Simulation summary

Task: estimate the ωB97M-V/C-PCM//B3LYP-D4 result for the aqueous cleavage of the Si-Si bond of Si(SiH3)2(OH)-SiH3 (a cluster model of silicon) by OH⁻ (4 further explicit waters, etchant at 1 mol/L, associative path) (remark: this method missed its lab check).
Answer: largest free energy barrier at 25 °C measured from the reactants or any preceding minimum 44.7 kJ/mol and lg(k/s⁻¹) per bond from Eyring theory at 25 °C and c(etchant) = 1 mol/L 5.0

Task: estimate the LC-ωPBE-D3(BJ)/SMD//B3LYP-D4 result for the reaction of H3PO4 with AlCl2(H2O)–AsH2 (model compound for AlAs) that cleaves the Al–As linkage in aqueous solution (3 further explicit waters, etchant at 1 mol/L, a second alternative to the lowest path found, a path on which the metal first binds the new group) (remark: this method missed its lab check; the metal has fewer neighbors than in many solids, so may react far more easily than its film; the metal may hold too few waters; ωB97M-V's barriers on metals are below measured ones).
Answer: largest free energy barrier at 25 °C measured from the reactants or any preceding minimum 21.4 kJ/mol

Task: estimate the LC-ωPBE-D3(BJ)/SMD//B3LYP-D4 result for aqueous-phase oxidative attack of H2SO5 on the Ge–Ge bond of a Ge(GeH3)(OH)2-GeH3 cluster representing germanium (3 extra explicit H2O, preassociated etchant at 1 mol/L, multistep oxidation) (remark: this method missed its lab check; ωB97M-V's barriers for Ge and SiGe are far above those from measured etch rates).
Answer: largest free energy barrier at 25 °C measured from the reactants or any preceding minimum 125.5 kJ/mol and log10(k_Eyring/s⁻¹) per bond at 25 °C with 1 mol/L pre-associated etchant -9.2

Task: estimate the ωB97M-V/SMD//B3LYP-D4 result for the aqueous cleavage of the Si-O bond of Si(OH)F2-OSiH3 (a cluster model of SiO2) by water (no further explicit waters, etchant at 1 mol/L, associative path) (remark: this method missed its lab check).
Answer: largest free energy barrier at 25 °C measured from the reactants or any preceding minimum 120.7 kJ/mol and log₁₀(k_TST/s⁻¹) per bond (pure H₂O, 25 °C) -8.4

Q: What does r²SCAN-D4/SMD//B3LYP-D4 give for the Si-Si bond rupture of SiF2-Si under attack by water (with help from NH3) in aqueous solution, on an edge of a ten-atom cage of silicon with H caps, as on a (100) face (cluster model) (explicit solvation by 3 further H2O, 1 mol dm⁻³ etchant, by an associative mechanism) (remark: this method missed its lab check)?
A: The largest free energy barrier at 25 °C measured from the reactants or any preceding minimum is 32.0 kJ/mol and the lg(k/s⁻¹) per bond from Eyring theory at 25 °C and c(etchant) = 1 mol/L is 7.2.

Task: estimate the PBE0-D3(BJ)/SMD//B3LYP-D4 result for the aqueous oxidation of the Si-Sb bond of SiH2(OH)-SbH2 (a cluster model of antimony-doped silicon) by ClO⁻ (3 further explicit waters, etchant at 1 mol/L, a second alternative to the lowest path found, multistep oxidation) (remark: this method missed its lab check; only the oxidant's O transfer was searched, and its Cl transfer may be much faster).
Answer: largest free energy barrier at 25 °C measured from the reactants or any preceding minimum 40.9 kJ/mol

Q: What does LC-ωPBE-D3(BJ)/SMD//B3LYP-D4 give for the aqueous cleavage of the Hf-O bond of HfF3-OHf(OH)3 (a cluster model of HfO2) by H2O2 (keeping its O-O bond) (3 further explicit waters, etchant at 1 mol/L, an alternative to the lowest path found, a path on which the metal first binds the new group) (remark: this method missed its lab check; the metal has fewer neighbors than in many solids, so may react far more easily than its film; the metal may hold too few waters; ωB97M-V's barriers on metals are below measured ones; forms with a further bridge, which can be much lower, were left out)?
A: The largest free energy barrier at 25 °C measured from the reactants or any preceding minimum is 63.1 kJ/mol.

Q: What does PBE0-D3(BJ)/SMD//B3LYP-D4 give for rupture of the silicon–oxygen bond of the low-k organosilicate model compound Si(CH3)2(OH)-OSi(OH)3 by the H2PO4⁻ anion in an aqueous medium (explicit solvation by 3 further H2O, 1 mol dm⁻³ etchant, by an associative mechanism) (remark: this method missed its lab check; a lower path may exist)?
A: The largest free energy barrier at 25 °C measured from the reactants or any preceding minimum is 106.3 kJ/mol and the lg(k/s⁻¹) per bond from Eyring theory at 25 °C and c(etchant) = 1 mol/L is -5.8.